Y6AlTe2 [P-62m] | r²SCAN | electronic density of states near the Fermi level (within about 0.4 eV) 1.201 states/eV per atom